| crystal | space group | system | method | lowest optical phonon at the zone centre (negative if imaginary) [cm⁻¹] |
|---|---|---|---|---|
| Hf2 Se6 Zr1 | P-31m | at 6 GPa | PBE+D3(BJ) | 73.42 |